Computed values

r2SCAN gives a Ga atom (bonded to 4 O and 1 H; to 5 O without the defect; 1.86 Å from the defect) at interstitial H (charge -1; as H on metal; nearest metals Zn at 1.7 Å, Ga at 1.9 Å, Zn at 2.6 Å, Ga at 2.9 Å and In at 3.0 Å) in amorphous In-Ga-Zn-O (In:Ga:Zn = 1:2:1) (remark: not checked against measurements; a learned potential made the glass; usually not the lowest form at this charge; includes a lasting rearrangement of the glass; without the cell's charged background, about 0.2 eV higher per unit of positive charge; with the core hole its sign may differ) a ΔEB(Ga 1s, initial state) with respect to the pristine-film Ga average of -0.41 eV and an initial-state chemical shift of the Ga 1s XPS binding energy from the same atom's defect-free value of -0.13 eV.

transition-state theory on RPBE//r2SCAN+rVV10 gives the etch step (*Si)2Si(OH)2 + HF(g) → (*Si)SiF(OH)2 + *SiH (HF breaking the Si-Si back bond; once the site has reacted with 1 H2O) on Si(100)-(2×1), with one H on each dimer atom (1.18 nm² cell) (remark: r2SCAN+rVV10 missed its lab check on barriers) a log10(rate/s⁻¹) per free site, from the gas at 1 Torr and 25 °C of -20.2, a log10(rate/s⁻¹) per free site, from the gas at 1 Torr and 250 °C of -10.5 and a log10(rate/s⁻¹) per free site, from the gas at 1 Torr and 600 °C of -5.2.

HSE06 gives K on Zr's site in ZrO2 (space group P42/nmc) (with the pure elements as reservoirs) (remark: a hybrid suits this metal reservoir poorly; not checked against measurements) a formation energy for EF in the middle of the band gap of 8.27 eV, a q minimizing the formation energy E_f(q) at EF = Eg/2 above the VBM of -3 e, an E_f(q = -1, EF = E_VBM) of 13.17 eV and an E_f(q = -3, EF = E_VBM) of 16.88 eV.

r2SCAN-D4/SMD//B3LYP-D4 gives the aqueous cleavage of the Si-N bond of Si(OSiH3)2(NH2)-NHSiH3 (a cluster model of silicon oxynitride) by acid hydrolysis with H3O⁺ (3 further explicit waters, etchant at 1 mol/L, associative path) (remark: this method missed its lab check) a free energy of the Si–N bond-breaking transition state TS4 relative to the isolated reactants at 25 °C of -13.1 kJ/mol and a G(product complex) − G(separated reactants) at 25 °C of -53.0 kJ/mol.

r2SCAN gives TaAl₃ (tantalum trialuminide) (space group I4/mmm, tetragonal) (D022 structure, in tension along [001], other stresses relaxed) a lowest vibrational frequency of a small supercell strained 12.5% in tension (rigid translations removed, imaginary shown as negative) of 1.72 THz and a lowest vibrational frequency of a small supercell strained 15% in tension (rigid translations removed, imaginary shown as negative) of 0.63 THz.

DD-PBE0 gives amorphous gallium zinc oxide (1:1 Ga:Zn) with one O replaced by N (oxygen site, original nearest neighbors: Ga 1.80 Å, Zn 1.85 Å, Zn 1.96 Å) (remark: a learned potential made the glass; not checked against measurements, and a related check on crystals missed; a single hole may be bound too weakly; one site in one model) a charge-state transition level (+1/0) under the CBM of 2.07 eV, a charge-state transition level (0/−1) under the CBM of 1.52 eV, a charge-state transition level (+1/0) referenced to the VBM of 2.28 eV and a charge-state transition level (0/−1) referenced to the VBM of 2.83 eV.

transition-state theory on ωB97M-V//r2SCAN+rVV10 predicts that the reaction O-[C3H9Si]* + HfCl4 → O-HfCl3* + [C3H9Si]Cl at a full inhibitor layer of (dimethylamino)trimethylsilane (bound by SiMe3(NMe2) + H* → SiC3H9* + C2H7N; 2.7 per nm²), less one molecule per cell, on a-MoO₃ with 4.1 OH/nm² (Mo native oxide model) (surface cell area 1.46 nm², p = 10 Pa) (remark: not checked against measurements; one patch of a glass that a learned potential made; with estimated vibrations) has a common logarithm of the net per-site reaction rate in s⁻¹ at 150 °C, competition from other reactions ignored of -10.6, a common logarithm of the net per-site reaction rate in s⁻¹ at 250 °C, competition from other reactions ignored of -7.6 and a common logarithm of the net per-site reaction rate in s⁻¹ at 350 °C, competition from other reactions ignored of -6.4.

r2SCAN on r2SCAN+rVV10 geometries gives a surface Cu atom (bonded to 9 Cu, and to F of the adsorbate; level with the adsorbate-free surface's top heavy atom; one of 3 alike) beside reacted ClF (split into F (on Cu) and Cl (on Cu)) on pristine Cu(111) (θ = 1.14 nm⁻²) (remark: other products may be lower) a ground-state Bader charge of Cu of 0.18 e, a Bader atomic charge q(Cu) in the core-hole final state, hole charge counted of 0.67 e and a spread of initial-state Cu 2p3/2 binding-energy shifts over like sites (maximum minus minimum) of 0.08 eV.

r2SCAN gives an O atom (bonded to 1 In and 3 Zn; to 2 In and 2 Zn without the defect; 3.93 Å from the defect) at an O vacancy (charge +2; the missing O was bonded to 1 In, 1 Ga and 1 Zn; nearest metals In at 2.2 Å, Zn at 2.2 Å, Ga at 2.8 Å, Zn at 3.1 Å and In at 3.5 Å) in amorphous InGaZnO4 of low density (5.24 g/cm³) (remark: not checked against measurements; a learned potential made the glass; includes a lasting rearrangement of the glass; without the cell's charged background, about 0.2 eV higher per unit of positive charge; with the core hole its sign may differ) a ΔEB(O 1s, initial state) with respect to the pristine-film O average of -0.27 eV and an initial-state chemical shift of the O 1s XPS binding energy from the same atom's defect-free value of -0.14 eV.

r2SCAN gives a free-standing 1.24 nm diameter [100] nanowire of TaAs (space group I41md) (24 atoms per repeat, as Ta12As12) (remark: partly reconstructed from the ideal cut; magnetic here, unlike the bulk, perhaps spuriously) a mean bond-length relaxation (d_relaxed − d_ideal)/d_ideal from the ideal cut of 3.1 % and a maximum transverse internuclear separation d_max in the wire of 12.9 angstrom.

a collision-limit estimate on PBE0-D3(BJ) predicts that the gas-phase reaction GeCl3(NCO) → GeCl3 + NCO (remark: not checked against measurements) has a log₁₀ of the upper-bound high-pressure-limit rate coefficient in s⁻¹ at 200 °C of -22.5, a log₁₀ of the upper-bound high-pressure-limit rate coefficient in s⁻¹ at 300 °C of -15.3 and a log₁₀ of the upper-bound high-pressure-limit rate coefficient in s⁻¹ at 400 °C of -10.3.

r2SCAN-D4//ωB97X-D3(BJ) predicts that the gas-phase dissociative ionization e⁻ + AlH2(iPr) → AlH(iPr) + H⁺ + 2 e⁻ (remark: not checked against measurements) has a thermochemical threshold Eth(0 K) of 16.99 eV.

LAK on r2SCAN geometries gives an O atom (bonded to 1 In, 1 Ga and 2 Zn; to 1 Ga and 2 Zn without the defect; 3.86 Å from the defect) at interstitial H (charge +1; as a hydroxyl; nearest metals Zn at 2.3 Å, Zn at 2.4 Å, Zn at 2.4 Å, In at 2.5 Å and Zn at 2.6 Å) in amorphous In-Ga-Zn oxide (In:Ga:Zn = 1:1:4) (remark: such values missed their lab check; a learned potential made the glass; includes a lasting rearrangement of the glass) a ¹⁷O C_Q of 3.38 MHz.

r2SCAN+rVV10 predicts that wz-AlN:Ca,Hf with 8.33% Ca and 8.33% Hf as percentages of all cation sites ((0001) film, +2% epitaxial strain, one Al₄₀Ca₄Hf₄N₄₈ SQS supercell, single-domain state) has an e33 (clamped-ion) of -0.35 C/m2, an e33 (internal-strain contribution) of 2.59 C/m2 and an elastic stiffness coefficient C33, clamped-ion contribution of 391 GPa.

ωB97M-V//ωB97X-D3(BJ) gives the gas-phase dissociation AlCl(AsH3)⁺ → AlCl⁺ + AsH3 (remark: not checked against measurements) an energy of dissociation at 0 K of 1.52 eV.

transition-state theory on ωB97M(2)//PBE0-D3(BJ) with Lindemann falloff predicts that the gas-phase reaction CF3CHCHC(CF3)O → CF2CCHC(CF3)O + HF (remark: the same calculation in ωB97M-V missed its lab check on main-group rates) has a base-10 logarithm of the reaction rate constant in s⁻¹ at 300 °C in N₂ at 100 Pa of -15.8.

r2SCAN-D4//ωB97X-D3(BJ) predicts that gaseous CrO2Me2 (name: dimethyldioxochromium) (remark: not checked against measurements) has an EA (vertical) of 1.71 eV and an adiabatic electron affinity EA_ad of 2.30 eV.

HSE06 gives the vacancy-beryllium pair (V_Al–Be_Al) in AlN (aluminium nitride) (μ_tot(q = -2) = 0 μB, μ_tot(q = -3) = 1 μB) (remark: the spin is unsure; may be a broken-symmetry spin state; the pair isn't bound at some charges; such values missed their lab check) a Franck–Condon energy EFC in final charge state -2, from the ground-state geometry of initial charge state -3 of 0.71 eV, a Huang–Rhys factor in charge state -2, starting from the geometry of charge state -3 of 12, a ħω_eff, charge state q = -2, along the -2/-3 configuration coordinate of 52 meV, a Franck–Condon energy EFC in final charge state -3, from the ground-state geometry of initial charge state -2 of 0.81 eV, a Huang–Rhys factor in charge state -3, starting from the geometry of charge state -2 of 13 and a ħω_eff, charge state q = -3, along the -2/-3 configuration coordinate of 56 meV.

transition-state theory on RPBE//r2SCAN+rVV10 gives the reaction Al(CH3)3(g) + H* → Al(CH3)2* + CH4(g) (exchange with a surface group; the molecule's C atom bonds to the surface group's H atom, and the rest of the molecule stays on the surface) at a surface P atom on H-capped InP(001)-2×2 (dimers with one H each, 1.39 nm² simulation cell) (remark: not checked against measurements) a log10(rate/s⁻¹) per free site from the gas at 1 Torr, 400 °C of -3.8, a log10(rate/s⁻¹) per free site from the gas at 1 Torr, 550 °C of -3.0 and a log10(rate/s⁻¹) per free site from the gas at 1 Torr, 700 °C of -2.4.

r2SCAN-D4//ωB97X-D3(BJ) predicts that gaseous ZrCp2Me2 (name: bis(cyclopentadienyl)dimethylzirconium) (remark: not checked against measurements) has an ionisation energy (vertical) of 8.10 eV, an adiabatic ionization energy of 7.52 eV, an adiabatic electron affinity EA_ad of 0.26 eV and an anion vertical detachment energy of 0.45 eV.

HSE06-D3(BJ)//r2SCAN+rVV10 predicts that the fluorinated (111) surface of cubic bixbyite Y₂O₃, 3.1 F atoms/nm² (surface area of 1.94 nm² per cell) has a valence band edge of the slab, referenced to the vacuum level of -6.75 eV and a vacuum-aligned CBM energy of the slab of -1.59 eV.

rev-vdW-DF2 gives the elementary step SiH₂OC(CH₃)(CHC(CH₃)(O))* → SiHOC(CH₃)(CHC(CH₃)(O))* + H* over the Ru(0001) slab a Si-H bond length in the transition state (breaking bond) of 2.28 angstrom, a magnitude of the TS imaginary frequency with the slab atoms held fixed of 383 1/cm, a Bader charge on the adsorbate in the transition state (net) of -0.43 e and a ΔE_ZPE‡ for the forward reaction of -0.05 eV.

dielectric-dependent range-separated hybrid r2SCAN predicts that substitutional Ti on the Se site in freestanding 2H-WSe₂ monolayer (remark: such values missed their lab check) has a charge-state transition level (+1/0) referenced to the VBM of 0.48 eV, a charge-state transition level (+1/0) under the CBM of 2.10 eV, a CTL (+1/0) w.r.t. vacuum of -5.29 eV, a charge-state transition level (0/−1) referenced to the VBM of 2.31 eV, a charge-state transition level (0/−1) under the CBM of 0.26 eV and a CTL (0/-1) w.r.t. vacuum of -3.45 eV.

Measurements on the (320) surface of W (Im-3m) find a work function of 4.4 eV ((320) face). LDA on rescaled PBEsol geometries predicts that a (320) slab of W (wolfram) (space group Im-3m, cubic) (unreconstructed (110) vicinal) (remark: not checked against measurements) has a work function of 4.77 eV.